First-principles data

* polar orthorhombic Hf0.5Zr0.5O2 (No. 29) with 3.12% of the anions replaced by N and 1.56% of the O sites vacant to balance charge, (001) film, 0% biaxial strain, Hf16Zr16O61N2 SQS cell, homogeneous polarization switching via the tetragonal phase: r2SCAN+rVV10 (remark: this method missed its lab check; the tetragonal structure is distorted; real films switch at far lower fields) forward-switching intrinsic E_c, from the steepest gradient of the energy–polarization path 13.6 MV/cm, theoretical intrinsic coercivity from the steepest slope of the polarization-reversal path, backward 10.4 MV/cm
* Br-exchanged β-Si3N4(0001) (initially 6.0 OH and 6.0 NH per nm², 0.7 OH per nm² replaced by Br), 1.50 nm² surface cell: HSE06//r2SCAN+rVV10 (remark: the starting surface has a lower form) surface-modification-induced change in vacuum level relative to the electrostatic potential at the slab center -0.05 eV
* 4H-silicon carbide, Mg-for-C substitution (Mg_C), 4H host, uncharged defect, Mg shifted off the k-type C site on relaxation, akin to an interstitial next to a vacancy: PBEsol (partly with r2SCAN force constants) + T-matrix (remark: not checked against measurements; from a small supercell, whose images affect the defect strongly) minimum resonant phonon-scattering frequency, sharp or broad, from the phase shifts δ(ω) 5.3 THz
* the third transition state in the aqueous cleavage of the Si-N bond of Si(OSi(OH)3)(OH)2-NHSiH3 (a cluster model of nitride with silica on it) by water (helped by NH3), 3 further explicit waters, etchant at 1 mol/L, associative path; at this point: Si-N breaks: ωB97M-V/SMD//B3LYP-D4 Wiberg bond order (WBO) of the silicon–nitrogen bond to the leaving group 0.21, IAO net charge q(Si) of the central atom 1.89 e, IAO atomic charge on the departing N atom -0.96 e
* amorphous In-Ga oxide (In:Ga = 2:1), O atom (bonded to 1 In and 2 Ga at 1.88 to 2.14 Å), defect-free, quenched sample 4: LAK on r2SCAN geometries (remark: such values missed their lab check; a learned potential made the glass) ¹⁷O NMR quadrupolar coupling parameter C_Q 3.46 MHz
* amorphous MgAl2O4, one triplet O2 molecule, at one cell's bottleneck, in a ring of 3 Al, 2 Mg and 5 O atoms, centred 1.61 Å from the nearest atom of the undisturbed glass, closest contact O to O 2.21 Å, at the transition state: r2SCAN+rVV10 (remark: a learned potential made the glass; bonds of the glass change; the search can miss sites where the gas takes an electron or reacts; for the intact gas, which may also react with the glass; the gas is partly an ion, which semilocal DFT favours; a lower path may be missing) highest harmonic frequency from the guest-only partial Hessian 1370 1/cm, rigid-host harmonic frequency ω of guest mode 2 (in descending order of frequency) 350 1/cm, rigid-host harmonic frequency ω of guest mode 3 (in descending order of frequency) 330 1/cm, 4th highest harmonic frequency of the guest (host atoms fixed) 280 1/cm, 5th highest harmonic frequency of the guest (host atoms fixed) 260 1/cm
* Rh(CH2CHCH2)(CO)2 + N2O → RhO(CH2CHCH2)(CO)2 + N2 (O transfer, gas phase): PBE0-D3(BJ)//ωB97X-D3(BJ) (remark: the same calculation in ωB97M-V missed its lab check on activation energies; part of the path wasn't followed, so the barrier may be higher; a far lower saddle may exist) 298 K activation enthalpy for the singlet channel measured from the separated-reactant asymptote 199.6 kJ/mol
* GaN(0001) with 0.75 ML F (relative to top-layer Ga), etch step *GaF + HCl(g) → *GaF-Cl + H (on 1 N), where Cl is shared with Ga (HCl splitting its H-Cl bond), Ga site with initial d(Ga–F) = 1.77 Å and d(Ga–N) = 1.95, 1.97, 1.97 Å, 1.05 nm² supercell: RPBE//r2SCAN+rVV10 (remark: not checked against measurements; other bonds change too; the polar slab has an unscreened field) product energy with respect to the separated reactants -0.33 eV
* Si(100)-(2×1), with one H on each dimer atom, etch step Cl(g) → Cl (on its neighbour Si), with the surface's Si-Si parted (the first reaction of Cl• near the Si-Si back bond of (*Si)2(*SiH)SiCl), 1.18 nm² cell: HSE06-D3(BJ)//r2SCAN+rVV10 (remark: this method missed its lab check on barriers; a barrierless path may exist; another bond may react more easily; its electronic state is in doubt; semilocal DFT tends to lower or remove radicals' barriers; the etchant has already bound at the start; the path was followed in a higher electronic state; the saddle may be that of another motion; without the halogen atom's spin-orbit coupling) saddle-point energy relative to the separated reactants -1.24 eV
* reaction TiCpCl3* + H* → TiCpCl2* + HCl* on N/Ti-terminated TiN(100): harmonic transition-state theory on RPBE//rev-vdW-DF2 (remark: an adsorbed state has a lower form, perhaps behind a barrier; only an estimate, as no saddle converged; a reactant or product has no intact minimum) base-10 logarithm of the per-site forward rate constant in s⁻¹ at 200 °C and unit coverages 3.4, base-10 logarithm of the per-site forward rate constant in s⁻¹ at 300 °C and unit coverages 5.0, base-10 logarithm of the per-site forward rate constant in s⁻¹ at 400 °C and unit coverages 6.0
* molybdenum disilicide (I4/mmm), vacancy-mediated K diffusion, Si-site substitutional–vacancy pair, vacancy also on the Si site: optB86b-vdW on r2SCAN geometries (remark: not checked against measurements; may not be converged with the cell's size) solute–vacancy binding enthalpy at 0 K (positive when the pair is bound) 1.09 eV
* bixbyite indium oxide (Ia-3), P interstitial (P_i), charge state +5, free-carrier scattering neglected, defect concentration 1 × 10²⁰ cm⁻³: r2SCAN + T-matrix and Boltzmann transport (remark: this method missed its lab check on dopants that give free carriers; the defect's scattering is probably a little low; rough, as an atom is too loosely held to be harmonic) average inverse relaxation time for phonon-defect scattering at 0.5 THz (force-constant change ΔK only) 2.0 ns⁻¹, average inverse relaxation time for phonon-defect scattering at 1 THz (force-constant change ΔK only) 86 ns⁻¹, average inverse relaxation time for phonon-defect scattering at 1.5 THz (force-constant change ΔK only) 230 ns⁻¹, average inverse relaxation time for phonon-defect scattering at 2 THz (force-constant change ΔK only) 220 ns⁻¹, average inverse relaxation time for phonon-defect scattering at 3 THz (force-constant change ΔK only) 240 ns⁻¹, average inverse relaxation time for phonon-defect scattering at 4 THz (force-constant change ΔK only) 210 ns⁻¹
* Zn(N(CH3)2)(C2H5)* → Zn(C2H5)* + N(CH3)2* on the W(110) surface: optB88-vdW//rev-vdW-DF2 (remark: the same calculation in rev-vdW-DF2 missed its lab check; no saddle, as the path falls straight to the products) E_a along the proposed path (from the adsorbed reactant) 0.03 eV
* a Se vacancy with added 2 F near the interface of amorphous Al2O3 on monolayer WSe2, 1.6 Å into the monolayer WSe2 from interface 1: HSE06+D3(BJ) (remark: one site in one model; a metastable level; the passivant doesn't stay bonded at the defect; includes a wider rearrangement of the stack; this method missed its lab check) E_t − E_V (-1/-2, ML WSe2) 1.54 eV
* baddeleyite (zirconia), Ir-for-Zr substitution (Ir_Zr), net magnetization 2 μB (q = +1), 1 μB (q = 0): HISS (remark: the spin is unsure) total mass-weighted distortion ΔQ (+1/0) 1.59 amu^½ Å, largest single-atom relaxation between charge states +1 and 0 0.11 Å
* one C atom on freestanding graphene bearing a divacancy whose 4 pore-rim carbon atoms have been exchanged for N: rev-vdW-DF2 on r2SCAN+rVV10 geometries (remark: r2SCAN+rVV10 missed the one such barrier measured; changing places with one of the sheet's atoms may be far easier; partly strain, at r2SCAN+rVV10's lattice constant) E_TS for permeation (relative to the free atom) -5.55 eV, TS energy for passing through the layer relative to the pristine-layer adatom -4.21 eV
* monoclinic HfO2 (P21/c), S on O's site, charge -1, at a 3-fold site of O, C1 symmetry: PBEsol at r2SCAN's lattice interatomic distance d_S–Hf from the defect S, averaged over 2 adjacent Hf atoms 2.378 Å
* bare θ-TaN(0001), ending in Ta, ordered monolayer of the thiol C6H6S (R-SH → RS* + ½ H2, R = phenyl), 3.84 molecules per nm², 2 per cell: rev-vdW-DF2 (remark: this kind of calculation missed its lab check; a ring has leant over, and binds through its carbons) d_SAM (top uncoated-surface atom to top adsorbate atom, excl. H) 4.3 Å
* the reaction HCOOH* → CHOH* + O* on Ir(111) precovered with 2.9 PF3 per nm², 1.03 nm² cell: harmonic transition-state theory on rev-vdW-DF2 (remark: this method missed its lab check on clean surfaces' barriers) log10(k_f/s⁻¹) at 200 °C 1.8, log10(k_f/s⁻¹) at 300 °C 3.6, log10(k_f/s⁻¹) at 400 °C 4.9, log₁₀(k_−1/s⁻¹), reverse step, per site with θ = 1 for each reacting adsorbate, T = 300 °C 5.8
* amorphous In-Ga-Zn-O (In:Ga:Zn = 4:1:1), In atom (bonded to 5 O; to 6 O without the defect; 2.80 Å from the defect) at an O vacancy holding two H (charge 0; as two H on metals; the missing O was bonded to 3 In and 1 Zn; nearest metals In at 2.2 Å, Zn at 2.2 Å, In at 2.3 Å, In at 2.5 Å and Ga at 3.2 Å): HSE06 on r2SCAN geometries (remark: such values missed their lab check, which had only other elements; a learned potential made the glass) ¹¹⁵In quadrupolar coupling constant C_Q 312 MHz
* the gas-phase protolysis InCp + CH3OH → In(CH3O) + CpH: transition-state theory with Eckart tunneling on PBE0-D3(BJ)//ωB97X-D3(BJ) (remark: the same calculation in ωB97M-V missed its lab check on rates) log10(k_∞/cm³ molecule⁻¹ s⁻¹) at 100 °C -20.6, log10(k_∞/cm³ molecule⁻¹ s⁻¹) at 200 °C -19.1, log10(k_∞/cm³ molecule⁻¹ s⁻¹) at 300 °C -18.1, log10(k_∞/cm³ molecule⁻¹ s⁻¹) at 400 °C -17.4
* InAl3P4 (P-43m), W on In's site, an ordered alloy: r²SCAN (remark: this charge state isn't settled) Q_Bader(W), q = 0 1.02 e
* C diffusion along the Σ13 (510)[001] symmetric tilt grain boundary in bcc Mo: r²SCAN (remark: this method missed its lab check) barrier to interstitial diffusion of C along [001] 1.56 eV, barrier to interstitial diffusion of C along [1-50] 3.11 eV
* gas-phase ligand exchange InF3 + Si(CH3)3(N(CH3)2) → In(N(CH3)2)F2 + SiF(CH3)3: r2SCAN-D4//ωB97X-D3(BJ) (remark: not checked against measurements) H(products) − H(reactants) at 298 K -69.5 kJ/mol